Simulation summary

We ran HSE06 on monoclinic KScGe₂O₆ (C2/c) (wavelength: 589) and found that its refractive index n at 589 nm from the HSE06 band structure is 1.75 and its birefringence at 589 nm from the HSE06 band structure is 0.046.

We ran HSE06 on CaF2 (Fm-3m) (wavelength: 589) and found that its refractive index n at 589 nm from the HSE06 band structure is 1.45 and its birefringence at 589 nm from the HSE06 band structure is 0.000.

We ran HSE06 on hexagonal SrGaAsO (P6₃mc) (wavelength: 589) and found that its refractive index n at 589 nm from the HSE06 band structure is 2.91 and its birefringence at 589 nm from the HSE06 band structure is 0.881.

When Sr(N3)2 (Fddd) (wavelength: 589) is calculated with HSE06, the refractive index n at 589 nm from the HSE06 band structure is 1.88 and the birefringence at 589 nm from the HSE06 band structure is 0.639.

When GaN (wavelength: 589) is calculated with HSE06, the refractive index n at 589 nm from the HSE06 band structure is 2.24 and the birefringence at 589 nm from the HSE06 band structure is 0.028.

When orthorhombic SrTiO₃ (Amm2) (wavelength: 589) is calculated with HSE06, the refractive index n at 589 nm from the HSE06 band structure is 2.22 and the birefringence at 589 nm from the HSE06 band structure is 0.016.